Simulation summary

Task: estimate the PBEsol result for In2GaAs2Sb [P3m1] (on the lattice of In2GaP2Sb).
Answer: mean nearest-neighbour (NN) spacing 2.525 angstrom and ⟨d⟩ from the As site to its 4 NNs 2.527 angstrom

Q: What does PBE+D3(BJ) give for ordered Hf0.75Ti0.25S2 [P2/m, #10] (at the lattice parameters of Hf3ZrS8)?
A: The mean nearest-neighbour (NN) spacing is 2.502 angstrom and the ⟨d⟩ from the Ti site to its 6 NNs is 2.460 angstrom.